Computed values

intergranular diffusion of P in fcc Rh along the (321)[-111] symmetric tilt CSL boundary (Σ7) was studied in DFT-PBEsol (remark: the same calculation in r2SCAN missed its lab check), where its energy barrier for migration along [-111] of the pair formed by P on a Rh site and a Rh vacancy equals 1.14 eV, its energy barrier for migration along [1-45] of the pair formed by P on a Rh site and a Rh vacancy equals 1.69 eV, its migration activation energy E_m of interstitial(cy) P parallel to [-111] equals 1.98 eV and its migration activation energy E_m of interstitial(cy) P parallel to [1-45] equals 2.13 eV.